Calculations on Mo(110) on BaF2(111) (fluorite structure) with r2SCAN+rVV10 yield a metal–substrate distance of 2.33 Å.
With r2SCAN+rVV10 with HSE06 band edges, we obtain for Be(0001)/LaOCl(001) an electron injection barrier of 2.74 eV.